Simulation summary

Q³ α-cristobalite SiO2(101) surface (4.9 SiOH nm⁻²), band of the antisymmetric C-H stretch of CH3 bonded to N (the higher in wavenumber of 2 such; 6 modes per cell) at the reacting site after the step O-H* + SiMe2(NMe2)2 → O-SiMe(NMe2)2* + CH4, cell covering 1.6 square nanometres
functional: DFT (PBEsol)
remark: the product may have lower forms
⟨d⟩ of the stretching bonds: 1.104 angstrom

Si(100)-(2×1)-H phase with all dimers doubly occupied as H–Si–Si–H, band of the C-C stretch of CH bonded to two C and Ru (the higher in wavenumber of 2 such; 2 modes per cell) at the reacting site after the step Si-H* + RuCp2 → Si-Ru(C5H5)* + CpH, cell covering 1.2 square nanometres
functional: DFT (PBEsol)
remark: the product may have lower forms
⟨d⟩ of the stretching bonds: 1.435 angstrom